In₅GaSe₄S₂ (space group P3m1, trigonal), neutral missing sulfur atom (site 2 of 2), supercell size: 36 atoms, reference: pure elements
functional: PET-OMAD-S+D3(BJ) (machine-learned potential)
defect formation enthalpy ΔH_f: 2.66 eV

NbSnPt₂S₈ (space group C2/m, monoclinic), neutral platinum-on-sulfur antisite (site 2 of 4), 24-atom simulation cell
functional: TM
remark: doubtful: the average over energy may be far from the value at the Fermi level itself, and can even change the other way
DOS within ~0.4 eV of E_F: 0.224 states/eV per atom

UWB₄ (space group Cmmm, orthorhombic), zirconium-for-uranium substitution, 1 out of 4
functional: LDA
remark: doubtful
total spin moment per cell: 0.000 μ_B

ZrW₂Te₆ (space group P3̄1m, trigonal)
functional: vdW-DF3-opt2
formation energy: -0.17 eV atom⁻¹